First-principles data

Q: What does DFT-PBEsol give for Mo1 Ni1 Ru2 (P4/mmm) (+1.6% strain applied along the [100] axis)?
A: The density of states within about 0.2 eV of the Fermi level is 0.696 states/eV per atom, the mean Fermi velocity is 4.428 10⁵ m/s, the energy relative to the unstrained cell is 3.280 meV/atom and the uniaxial stress, positive in tension is 5.157 GPa.

Task: estimate the revTPSS result for Cu6 Ti2 W1 (P6/mmm) (P = 4.5 GPa).
Answer: density of states within about 0.2 eV of the Fermi level 0.356 states/eV per atom

Task: estimate the N12 result for Ge4 La1 Ni2 Y1 (Amm2) (+0.75% (001) biaxial strain).
Answer: density of states within about 0.2 eV of the Fermi level 0.472 states/eV per atom

Q: What does DFT-PBEsol give for Cu2Sn (P63/mmc)?
A: The density of states within about 0.2 eV of the Fermi level is 0.298 states/eV per atom.

Q: What does DFT-HSE06 give for As1 Cu3 S4 (P-43m) (ε = +3% along [001], all other strain components zero)?
A: The density of states within about 0.2 eV of the Fermi level is 0.111 states/eV per atom.

Q: What does DFT-r2SCAN give for Hf1 Nb2 P1 (Cmcm) (P = 10 GPa)?
A: The density of states within about 0.2 eV of the Fermi level is 0.406 states/eV per atom.

Task: estimate the DFT (LDA) result for Cu2 Li1 Sc3 (P4/mmm) (in the Sc3Cu2Zn lattice).
Answer: density of states within about 0.2 eV of the Fermi level 0.826 states/eV per atom

Task: estimate the DFT-r2SCAN result for h-zirconium ruthenium phosphide (P-62m) (+1% (11-20) biaxial strain) (remark: doubtful: the average over energy may be far from the value at the Fermi level itself, and can even change the other way).
Answer: density of states within about 0.2 eV of the Fermi level 0.605 states/eV per atom